Computed values

Li2TaNbO6 (P4mm), holes in the valence band by r2SCAN+SOC => (PF/τ)_max (300 K) 29 ×10¹⁰ W/(m K² s), (PF/τ)_max (600 K) 56 ×10¹⁰ W/(m K² s), (PF/τ)_max (900 K) 75 ×10¹⁰ W/(m K² s)
K2Pb(OH)6 (R-3), holes by HSE06+SOC => (PF/τ)_max (300 K) 24 ×10¹⁰ W/(m K² s), (PF/τ)_max (600 K) 28 ×10¹⁰ W/(m K² s), (PF/τ)_max (900 K) 28 ×10¹⁰ W/(m K² s)
Ga4As3N (P-43m), holes in the valence band by r2SCAN+SOC (remark: The undoped crystal's own electrons and holes change the coefficient by 10 μV/K or more up to 10²¹ per cm³ at 300 K, up to 10²¹ at 600 K and up to 10²¹ at 900 K, and the second set's often at heavier doping and lower temperature too. Those values hang on the overlap, and on giving electrons and holes the same relaxation time. r2SCAN can close a real gap. HSE06 gives these bands no gap) => (PF/τ)_max (300 K) 15 ×10¹⁰ W/(m K² s), (PF/τ)_max (600 K) 51 ×10¹⁰ W/(m K² s), (PF/τ)_max (900 K) 82 ×10¹⁰ W/(m K² s)
Ba3Hf2S7 (I4/mmm), holes in the valence band by HSE06+SOC => (PF/τ)_max (300 K) 10 ×10¹⁰ W/(m K² s), (PF/τ)_max (600 K) 30 ×10¹⁰ W/(m K² s), (PF/τ)_max (900 K) 47 ×10¹⁰ W/(m K² s)